DFT results

According to r2SCAN+rVV10, the reaction H2Se(g) → SeH* + H* (dissociative adsorption) at neighbouring atoms of two dimers in one row (bare Si and bare Si) on otherwise H-covered Si(001) with a (2×1) reconstruction (2.36 nm² surface cell) (remark: this method missed its lab check on barriers; no saddle was found; the barrier from the intact adsorbed state is unknown) has a barrier height with respect to the start of the path of 0.00 eV.
At the r2SCAN+rVV10 with HSE06 band edges level, cobalt at an interstitial site in rhombohedral bismuth(III) selenide (remark: a lower state may be missing; a further charge may be stable; this method missed its lab check) shows a most positive stable charge state of 2 e and a lowest value of q among the stable charge states of 0.00 e.
At the LAK on r2SCAN geometries level, an O atom (bonded to 3 In and 1 Ga; 2.91 Å from the defect) at interstitial H (charge -1; as H on metal; nearest metals Ga at 1.7 Å, In at 1.9 Å, Ga at 3.0 Å, In at 3.2 Å and In at 3.4 Å) in amorphous ternary oxide containing indium and gallium in a mole ratio of 2 to 1 (remark: such values missed their lab check; a learned potential made the glass; the structure isn't a minimum in HSE06; usually not the lowest form at this charge) shows a NQCC C_Q for ¹⁷O of -1.83 MHz.
According to ωB97M-V/SMD//B3LYP-D4, the first intermediate formed when H2F3⁻ cleaves the Si-N bond of Si(NH2)3-NH2 (a silicon nitride model cluster) in water (3 further explicit waters, etchant at 1 mol/L, associative path; at this point: adduct) has a Si-N WBO (bond to leaving group) of 0.41, an intrinsic atomic orbital (IAO) charge on the Si center of 1.77 e, an IAO-derived partial atomic charge on the N being displaced of -0.78 e and a WBI of the newly formed Si–F bond of 0.48.
According to PBEsol ΔSCF on r2SCAN+rVV10 geometries, an O atom (in CO2; bonded to C, and to Al of the surface) of reacted CO2 (turned into CH2NO2 (with NH2 from the slab, on Al)) on AlN(0001) with 75% NH2 and 25% NH3 on the top-layer Al sites (θ = 1.00 nm⁻²) (remark: its lab check passed, but had no case like this; the slab has an unscreened polarization field; the slab's own field lowers the top's lines by roughly 0.55 eV against the substrate's; other products may be lower) has an O 1s binding energy (referenced to the vacuum level of the adsorbate-free surface, calibrated to one measured line) of 536.14 eV.
At the rev-vdW-DF2 level, the reaction AlCl3* + NiCl2* → AlCl4* + NiCl* on the Al-terminated NiAl(100) surface (remark: this method puts whole depositions too far uphill) shows a ΔrE for separately adsorbed species of 0.25 eV.
At the PBEsol level, polar orthorhombic HfO2 (space group 29) with cation-site Gd at 12.5% and compensating O vacancies on 3.12% of the O sublattice (Hf28Gd4O62 SQS supercell, one configuration, matched to the polar phase's (111) plane at 0% biaxial strain, own lowest-energy orientation) (remark: not checked against measurements) shows a shortest edge length of the pseudo-cubic unit cell of 5.072 Å, an intermediate pseudocubic lattice parameter of 5.121 Å and a longest pseudocubic lattice parameter of 5.244 Å.
According to harmonic transition-state theory on r2SCAN+rVV10//rev-vdW-DF2, the reaction MoF5* + SiH3* → MoF4* + SiH3F* on the Si-terminated Mo5Si3(110) surface (remark: the same calculation in rev-vdW-DF2 missed its lab check on barriers) has a log₁₀(k1/s⁻¹), forward step, per site with θ = 1 for each adsorbed reactant, T = 200 °C of -5.5, a log₁₀(k1/s⁻¹), forward step, per site with θ = 1 for each adsorbed reactant, T = 300 °C of -2.1, a log₁₀(k1/s⁻¹), forward step, per site with θ = 1 for each adsorbed reactant, T = 400 °C of 0.2 and a 300 °C reverse rate constant per site at unit coverages, log10(k/s⁻¹) of -2.8.
At the HISS level, O interstitial near the amorphous HfO2/amorphous InGa3Zn2O8 interface (0.1 Å into the amorphous HfO2 from interface 2, bonded to 1 In + 2 O at charge +2, bonded to 2 Ga + 1 In + 1 Zn at charge -2, Fermi level at the VBM of amorphous InGa3Zn2O8, against O2 molecules) (remark: one site in one model; its depth differs with its charge; not checked against measurements) shows a formation energy, charge state +2 of -2.12 eV.
At the PBEsol level, In at the Σ13 (431)[-111] symmetric tilt grain boundary in fcc Cu (one solute atom per 0.98 nm²) (remark: only its sign in r2SCAN was checked against measurements) shows a free-surface minus interface segregation energy per solute atom (Rice-Wang, negative = embrittling), with the solute at its as-cleaved surface site of -0.27 eV.
At the optB88-vdW on rev-vdW-DF2 geometries level, an ordered monolayer of the carboxylic acid C8H8O2 (R-COOH → RCOO* + ½ H2, R = benzyl) on bare Mo(110) (4.09 molecules per nm², 2 per cell) (remark: not checked against measurements; a carboxylate has bent over, and binds through its carbon too) shows an average reaction energy per adsorbate (uncoated surface and gas as reference, negative = favourable) of -2.87 eV.
At the HSE06 level, fluorine replacing arsenic in cubic ordered AlSb0.125As0.875 (F-43m) (ordered alloy, 24g site, 4 Al neighbours at a mean 2.47 Å) shows a r_min(F–Al), charge state q = +2 of 1.88 Å, a fluorine displacement from the lattice site in the +2 charge state of 1.07 Å, a r_min(F–Al), charge state q = 0 of 1.90 Å and a fluorine displacement from the lattice site in the 0 charge state of 1.30 Å.